Compound; Space group; System; Method; Result; experiment
tetragonal Fe₂NNiPt; P4/mmm, no. 123; at 10 GPa; r2SCAN; "unit cell dimension a 3.798 Å; cell length c 3.742 Å; mass per unit volume 11.67 g cm⁻³; average nearest-neighbor distance ⟨dNN⟩ 2.041 Å"; -
anti-CdI2-type dititanium monoxide; -; -; r2SCAN; "unit cell dimension a 2.957 Å; cell length c 4.820 Å; mass per unit volume 5.083 g cm⁻³; average nearest-neighbor distance ⟨dNN⟩ 2.145 Å; shortest center-to-vertex distance in the Ti coordination polyhedron 2.145 Å; longest Ti bond length in the first coordination shell 2.145 Å"; a = 2.96 Å (anti-CdI2 type, 298 K), density = 5 g/cm³ (hexagonal, X-ray density)